DFT results

Task: estimate the DFT-r2SCAN result for a Ga atom (bonded to 4 O; 2.99 Å from the defect) at an O vacancy holding one H (charge +1; as H on metal; the missing O was bonded to 3 In and 1 Ga; nearest metals Ga at 1.8 Å, In at 2.3 Å, In at 2.4 Å, Ga at 3.2 Å and In at 3.3 Å) in indium gallium oxide (amorphous, 1 In per 1 Ga) (remark: such values missed their lab check; a learned potential made the glass).
Answer: quadrupole coupling C_Q of ⁷¹Ga 9.9 MHz and field-gradient asymmetry η 0.69

Task: estimate the ωB97M-V//ωB97X-D3(BJ) result for the addition reaction CrO2Cl2 + NH3 → CrO(NH2)(OH)Cl2 in the gas phase (remark: not checked against measurements).
Answer: activation enthalpy at 298 K (from separated reactants, singlet path) 143.6 kJ/mol

Task: estimate the a mean-field microkinetic model on RPBE//rev-vdW-DF2 (worse than guessing on published processes) result for AB-type thermal ALD of Rh on Rh(111) (A = Rh(CO)2(EtCp), B = HCOOH) (doses: 10 Pa for 2 s then 100 Pa for 10 s, with 5 s purges) (remark: this model missed its lab check; the model has no sink for the precursor's carbon, so any that stays limits growth; unlimited, CVD-like growth from an endless supply of gas, with solid C favoured).
Answer: net Rh growth per cycle (200 °C) 16 atoms/nm², net Rh growth per cycle (300 °C) 220 atoms/nm² and net Rh growth per cycle (400 °C) 200 atoms/nm²

Q: What does DFT-HSE06 give for substitutional La on the Mo site in freestanding 2H-MoS2 monolayer (remark: not checked against measurements)?
A: The formation energy when neutral (from double-hcp La and bcc Mo) is 2.87 eV.

Q: What does PBEsol at r2SCAN's lattice give for a C interstitial (C_{i}) in Si (charge -1, Cs symmetry, local vibrational mode: the 2nd highest of 2)?
A: The harmonic wavenumber (64-site cell, one k-point) is 819 cm-1.

Q: What does a collision-limit estimate on r2SCAN-D4//PBE0-D3(BJ) give for the gas-phase reaction Hf(NMe2)3(dmp) → Hf(NMe2)3 + dmp (dmp: 3-dimethylaminopropyl) (remark: not checked against measurements)?
A: The log10 of an upper bound on the high-pressure rate constant in s⁻¹ (200 °C) is -14.6, the log10 of an upper bound on the high-pressure rate constant in s⁻¹ (300 °C) is -8.2 and the log10 of an upper bound on the high-pressure rate constant in s⁻¹ (400 °C) is -3.8.

Task: estimate the rev-vdW-DF2 result for the elementary step CH4* → CH3* + H* on CH3-precovered Mo(110) (7.1 CH3/nm²) (surface cell area 1.12 nm²) (remark: this method missed its lab check on clean surfaces' barriers; the layer rearranges into a higher form than its reference, and a lower one may exist).
Answer: activation barrier from the adsorbed reactant 1.15 eV, reverse activation barrier from the separately adsorbed products 1.07 eV, energy of the transition state relative to the gas-phase reactant 1.05 eV and energy of the transition state less that on the clean surface, both relative to the gas 0.48 eV

Q: What does HSE06 ΔSCF on r2SCAN+rVV10 geometries give for a C atom (bonded to 2 H, O and C; one of 4 alike) of intact adsorbed Hf(OEt)4 on hydroxylated α-Al2O3(0001), with 15.3 bridging OH per nm² (coverage 0.73 per nm²) (remark: not checked against measurements)?
A: The core-level C 1s binding-energy shift (relative to C bonded to 2 H, O and C in gaseous Hf(OEt)4) is -0.89 eV.

Q: What does r2SCAN+rVV10 give for rutile TiO2 with 2 Ga for Ti and 2 interstitial H in 8 formula units (lowest arrangement found, stress-free, space group P1) (remark: not checked against measurements)?
A: The mean bond length of Ti is 1.941 Å, the shortest bond of Ti is 1.817 Å, the effective coordination number of Ti is 5.6, the largest displacement of Ti from its ideal site is 0.24 Å, the mean bond length of Ga is 1.977 Å and the shortest bond of Ga is 1.945 Å.

Task: estimate the RPBE ΔSCF on r2SCAN+rVV10 geometries result for an F atom (bonded to C; one of 3 alike) of intact adsorbed CF3COOH on bare NiSi(010), in the setting Pnma, whose b is the shortest axis (coverage 0.89 per nm²) (remark: its lab check passed, but had no case like this; the thin slab distorts; the surface is metastable, as it has a lower form; at best metastable, as a reacted form is lower).
Answer: core-level F 1s binding energy (from the Fermi level, calibrated to one measured line) 687.68 eV

Task: estimate the r2SCAN+rVV10 on rescaled rev-vdW-DF2 geometries result for interstitial N in the Pt(111) subsurface (2.1 N atoms/nm², lowest-energy site within 2.15 Å below the surface) (remark: the same calculation in rev-vdW-DF2 missed its lab check on pure metals).
Answer: absorption energy (N taken from gaseous NH3 minus 3/2 H2, negative if exothermic) 1.73 eV and energy relative to N on the surface 0.64 eV

Task: estimate the DD-RSH-CAM result for a Mo interstitial (Mo_{i}) in O2Zr [P4_2/nmc] (remark: a lower state may be missing; a charge may not be stable; this method missed its lab check on levels).
Answer: zero phonon line (electron capture at charge +3) 3.34 eV, relaxation energy (electron capture at charge +3) 0.91 eV, mean phonon energy (electron capture at charge +3) 67 meV, lower bound on the Huang Rhys factor (electron capture at charge +3) 13.5, classical barrier to nonradiative capture (electron capture at charge +3) 1.62 eV and emission peak if radiative (electron capture at charge +3) 2.43 eV

Q: What does HSE06+D3(BJ)//r2SCAN+rVV10 give for Cu_6/SiO2(101) (α-cristobalite, 4.9 NH2 nm⁻²) (minimum-energy configuration found, non-reacted with the surface) (remark: the same calculation in r2SCAN+rVV10 missed its lab check; may include a change of the surface itself; the surface is metastable, as it has a lower form)?
A: The binding energy per atom against isolated adatoms (positive if bound) is 1.33 eV, the binding energy per atom against free atoms (positive if bound) is 2.05 eV and the energy to split into adsorbed clusters of 4 and 2 atoms is 1.23 eV.

Task: estimate the r2SCAN+rVV10 result for EtI adsorbed on hydroxylated monoclinic HfO2(-111), with 2.3 terminal OH and 2.3 bridging OH per nm² (undissociated, 0.76 molecules/nm²).
Answer: deformation energy of the surface 0.10 eV, deformation energy of the adsorbate 0.00 eV, interaction energy of the deformed adsorbate and surface -0.95 eV and nonlocal dispersion term of the adsorption energy -0.35 eV

Q: What does r2SCAN with a full core hole give for an O atom (of a hydroxyl; neighbours Zn at 1.98 Å (which has 4 O), In at 2.28 Å (5 O); H at 0.987 Å; 0.99 Å from the defect) at interstitial H (charge +1; as a hydroxyl; nearest metals Zn at 2.3 Å, In at 2.7 Å, Zn at 2.7 Å, Zn at 2.8 Å and In at 2.8 Å) in amorphous In-Zn oxide (In:Zn = 1:3) (remark: such values missed their lab check; a learned potential made the glass)?
A: The shift of the onset of the O K-edge absorption (relative to the same atom without the defect) is 1.60 eV and the shift of the centroid of the O K-edge absorption (relative to the same atom without the defect) is 0.77 eV.

Task: estimate the r2SCAN+rVV10 with PBEsol's Born charges and ε∞ result for the 8-formula-unit CaTiO3 perovskite supercell with 1 Nb substituted for Ti and 1 N for O (most stable configuration found, fully relaxed, P1 symmetry, pseudocubic a ≤ b ≤ c, clamped single-domain values at 0 K) (remark: this method missed its lab check; functionals disagree on how polar it is; the cell is polar, so this may be a frozen ferroelectric's response; r2SCAN+rVV10 overestimates undoped CaTiO3's permittivity).
Answer: permittivity between fields of ±1 MV/cm (along a) 146, polarization induced by 1 MV/cm (along a, in the stiffer sense) 9.32 μC/cm², energy density stored at 1 MV/cm (along a, in the stiffer sense) 4.10 J/cm³, polarization induced by 1 MV/cm (along a, in the softer sense) 16.33 μC/cm² and energy density stored at 1 MV/cm (along a, in the softer sense) 7.78 J/cm³